First-principles data

Task: estimate the PBEsol on HSE06 geometries result for the complex formed by an O vacancy and S substituting for O in baddeleyite-type HfO$_2$ (charge -1, spin 1/2, on the O site with 3 Hf at a mean 2.08 Å and the O site with 3 Hf at a mean 2.08 Å, about C1 symmetry, nucleus: Hf with 7 O at 2.05 to 2.24 Å, 3.38 Å from the atom with the most spin) (remark: hardly checked against measurements for such a metal; this charge is never the stable one; the orbital term is left out, and may be large; the isotropic part lacks core polarization).
Answer: isotropic hyperfine coupling constant of ¹⁷⁷Hf 15.2 MHz and ¹⁷⁷Hf anisotropic hyperfine parameter b (A∥ = a + 2b) 0.58 MHz